Simulation summary

formula; symmetry; system; method; remark; result; measured
In4AlN5; Cm; neutral N vacancy (site 1 of 5), 30-atom cell; r2SCAN meta-GGA; -; greatest distance moved by any host atom 0.277 Å; -
monoclinic Co8Fe3Ni2; C2/m; -; DFT (PBEsol); -; "spin polarization near the Fermi level -45.22 %; largest on-site spin moment 2.539 μB"; -
orthorhombic B2Fe6Si; Immm; -; DFT (PBEsol); -; "DOS within ~0.4 eV of E_F 1.013 states/eV per atom; spin polarization near the Fermi level -12.95 %; largest on-site spin moment 1.655 μB"; -
(10-11)-oriented rhombohedral Bi2CaSn2 surface; R-3m; 11.6 Å film; r2SCAN meta-GGA; -; DOS within ~0.2 eV of E_F 0.419 states/eV per atom; -
In2SnS; I-42d; (110) surface, 4.4 Å film; r2SCAN+D3(BJ)-ATM; -; calculated lowest direct bandgap 1.624 eV; -
orthorhombic Al4CuPdY2; Amm2; Au incorporated on the Cu sublattice (AuCu), 1 in 4; DFT-LDA; -; DOS within ~0.4 eV of E_F 0.353 states/eV per atom; -
Pb4Ge2TeSe5; C2/m; -; PET-OMAD-S (machine-learned potential); -; mean atomic volume 26.8 A^3/atom; -
hexagonal CrIr6Ti; P-6m2; neutral Cr-on-Ir antisite defect (CrIr) (site 2 of 2), 24-atom cell; DFT (PBEsol); -; "DOS within ~0.4 eV of E_F 0.673 states/eV per atom; spin polarization near the Fermi level -1.14 %; net magnetic moment of the simulation cell (spin only) 1.394 μB; largest on-site spin moment 1.719 μB"; -
(100)-oriented tetragonal Cd4SSe2Te surface; I-42m; 6.1 Å film; HSE06 hybrid DFT; -; calculated band gap 3.04 eV; -
RhAsS; Pca21; Ni substituting for Rh, 1 in 8; r2SCAN meta-GGA; -; "net magnetic moment of the simulation cell (spin only) 1 μB; largest on-site spin moment 0.618 μB"; -
orthorhombic Ca2SeSiTe3; Amm2; -; PET-OMat-S (machine-learned potential); -; ΔE_f -0.85 eV/atom; -
(0001)-oriented rhombohedral AuBi8Ni3 surface; R-3; 7.5 Å film; r2SCAN meta-GGA; -; calculated band gap 0.00 eV; -
tungstenite (tungsten disulphide); P6_3/mmc; -; r2SCAN+D3(BJ); -; calculated lowest direct bandgap 1.896 eV; smallest direct gap 1.98 eV (300 K, A exciton transition energy, exciton binding not added)
rhombohedral Al5Cu2; R-3m; Sn incorporated on the Al sublattice (SnAl) (next to 12 Al), 1 in 35; DFT (PBEsol); -; DOS within ~0.4 eV of E_F 0.359 states/eV per atom; -
monoclinic Mo3SSe7W; Pm; Sb incorporated on the Mo sublattice (SbMo) (site 1 of 3), 1 in 12; DFT (PBEsol); doubtful: it includes the strain energy of another functional's geometry; substitutional energy 4.69 eV; -
aluminium diboride; -; (10-11) film, about 10 Å thick, with Mn for the outermost Al; DFT (PBEsol); -; net magnetic moment μ 0.40 μB per atom; -
tetragonal AgLa5Te8; I-4; neutral Te vacancy (VTe) (site 1 of 2), 28-atom cell, from the pure elements; DFT (PBEsol); doubtful; defect formation enthalpy ΔH_f 2.23 eV; -
AlB2N3; -; O substituting for N in a sheet, 16.7% O; DFT (PBEsol); doubtful; IP 3.88 eV; -
cubic RuTi3; Fm-3m; -; r2SCAN+SOC; -; net magnetic moment μ 0.71 μB per atom; -
Co2Si3; -; (0001) film, about 9 Å thick, with Ge for the outermost Si; TM; -; WF 4.76 eV; -
orthorhombic AuK3Sn4; Pmmn; Bi incorporated on the Sn sublattice (BiSn) (site 2 of 2), 1 in 16; MS1; doubtful: it includes the strain energy of another functional's geometry; substitutional energy 0.13 eV; -
Hf3RhCo2Al3; -; (10-10) film, about 12 Å thick (on the ordered crystal's own axes), with Nb for the outermost Hf; WC; -; DOS within ~0.2 eV of E_F 0.836 states/eV per atom; -
(100)-oriented tetragonal ordered In0.4Al0.6Sb surface; I-4m2; 8.9 Å film; DFT-LDA; -; EA 4.22 eV; -
F8HfSn2; -; Pb incorporated on the Sn sublattice (PbSn) in a sheet, 1 in 8; r2SCAN meta-GGA; doubtful; EA 1.38 eV; -
orthorhombic Nb4Pt; Fmmm; neutral Nb-on-Pt antisite defect (NbPt), 35-atom cell, Nb-rich; SevenNet-l3i5 (machine-learned potential); -; defect formation enthalpy ΔH_f -0.02 eV; -
(10-10)-oriented hexagonal GdPdSb surface; P6_3mc; 11.8 Å film; DFT (PBEsol); -; net magnetic moment μ 2.34 μB per atom; -
rhombohedral LaSSeTl; R3m; -; r2SCAN meta-GGA; -; mean atomic volume 30.9 A^3/atom; -
orthorhombic copper(II) tantalate; Immm; W incorporated on the Ta sublattice (WTa), 1 in 8; LDA+U; -; "net magnetic moment of the simulation cell (spin only) 3 μB; largest on-site spin moment 0.508 μB"; -
Zr4AuAs; P4/mcc; (101) surface, 4.2 Å film; SevenNet-0 (machine-learned potential); -; specific surface energy 1.32 J/m^2; -
orthorhombic Ni4P2Sr; Cmmm; -; r2SCAN meta-GGA; -; ΔE_f -0.64 eV/atom; -
monoclinic Mn2Na3O6Sb; C2/m; Pb incorporated on the Mn sublattice (PbMn), 1 in 6; DFT-LDA; -; "net magnetic moment of the simulation cell (spin only) 5 μB; largest on-site spin moment 4.732 μB"; -
tetragonal Co4CuSc5; P4/mmm; -; r2SCAN+rVV10; -; ΔE_f -0.26 eV/atom; -